optPBE-vdW run on intermetallic MnFeAl₂ (space group Fm3̄m), (110)-oriented surface, 4.1 Å film finished: surface energy γ = 1.7 J/m2
hybrid DFT (HSE06) run on intermetallic Be₆NiZn (space group R3̄m), (112̄0)-oriented surface, 3.7 Å film (remark: doubtful: it includes the strain energy of another functional's geometry) finished: surface energy γ = 1.7 J/m2
DFT (r2SCAN) run on PbSbO₂I (space group P2₁/m), (110)-oriented surface, 11.0 Å film (remark: doubtful: it includes the strain energy of another functional's geometry) finished: surface energy γ = 0.3 J/m2
mBEEF run on intermetallic LiBaBi (space group P6₃/mmc), (112̄0)-oriented surface, 12.4 Å film (remark: doubtful: it includes the strain energy of another functional's geometry) finished: surface energy γ = 0.6 J/m2
MACE-MPA-0 (machine-learned potential) run on intermetallic Ti₃TaIn₂ (space group P3̄m1), (112̄0)-oriented surface, 9.3 Å film finished: surface energy γ = 1.4 J/m2
DFT-PBEsol run on intermetallic Nb₂Mo₃ (space group P4/mmm), (110)-oriented surface, 4.5 Å film finished: surface energy γ = 2.9 J/m2
DFT-PBEsol run on MoAs₂ (molybdenum arsenide) (space group C2/m), (010)-oriented surface, 8.2 Å film finished: surface energy γ = 1.6 J/m2
hybrid DFT (HSE06) run on La₃Pt₂NiZnSn₂ (space group Amm2), (010)-oriented surface, 12.9 Å film (remark: doubtful: it includes the strain energy of another functional's geometry) finished: surface energy γ = 1.0 J/m2